First-principles data

r2SCAN shifted to the HSE06 gap gives Ba₄PuN₅ (I4) a calculated excess of the optical onset over the energy gap of 0.27 eV, an E_onset (direct absorption, α = 10/μm) of 2.32 eV, an optical absorption coefficient for vertical transitions at a wavelength of 589 nm of 2.8 per μm and a limiting efficiency of a 0.5-micrometre-thick solar cell based on the direct absorption spectrum of 20.4 %.